Simulation summary

Q: What does DFT-r2SCAN give for a neutral Ta vacancy (site 2 of 3) in Ta3WC3 (R3m) (28-atom cell)?
A: The average nearest-neighbor outward relaxation at the defect site is 0.019 Å and the maximum host-atom displacement is 0.156 Å.

Q: What does HSE12s give for monoclinic Nb6C5 (C2/m)?
A: The DOS near EF (about ±0.4 eV) is 0.291 states/eV per atom.

Q: What does DFT-r2SCAN give for Se on the P site (SeP) in NiHf₂P (#2) (1/8 substitution)?
A: The lattice constant a is 3.578 Å, the unit-cell parameter b is 5.169 Å, the unit cell dimension c is 7.429 Å, the mean distance between the dopant and its 2 nearest neighbours is 2.375 Å and the ΔV/V (per-atom volumes) is 0.696 %.

Q: What does DFT-PBEsol give for a neutral S-on-Se antisite (SSe) (site 2 of 2) in IrLa₄Se₂S (#10) (pure-element reservoirs, 32-atom supercell)?
A: The E_form is -0.3 eV.

Q: What does r2SCAN+SOC give for a neutral La-on-Al antisite (LaAl) (site 1 of 4) in Al₈La₃Sr (#8) (pure-element reservoirs, 36-atom supercell) (remark: doubtful: it includes the strain energy of another functional's geometry)?
A: The E_form is 1.8 eV.

Task: estimate the DFT-HSE06 result for the (100) surface of ScRu4Sn3 (I4/mmm) (6.7 Å film).
Answer: WF 4.5 eV

Q: What does DFT-PBEsol give for a neutral F vacancy (VF) (site 3 of 3) in a sheet of HfSn₂F₈ (pure-element reservoirs, 33-atom supercell)?
A: The E_form is 4.9 eV.

Q: What does HISS give for Zn₂CuTi₃ (#123)?
A: The DOS near EF (about ±0.4 eV) is 0.713 states/eV per atom.